Calculated properties

Compound & Space group & Functional & Remark & Mixing enthalpy with respect to C2/m Y₅Ir₂O₁₂ and C2/m Y₅Rh₂O₁₂ [meV atom⁻¹] \\
\hline
monoclinic RhIrY₅O₁₂ & C2 & r2SCAN & doubtful & -8.860 \\